Calculated properties

Ti2TaNbC4 in P4mm | DFT-PBEsol | volume: 10 Å^3/atom
trigonal Mg$_{2}$SrAs$_{2}$ in P$\bar{3}$m1, +4.5% [0001] uniaxial strain | DFT-PBEsol | volume: 25 Å^3/atom